When CaYV2O6 [P1, triclinic] is calculated with r2SCAN+U, the net spin moment is 0.00 μB per atom.
When La5Sn3 [P63/mcm, hexagonal] is calculated with r2SCAN+rVV10, the net spin moment is 0.36 μB per atom.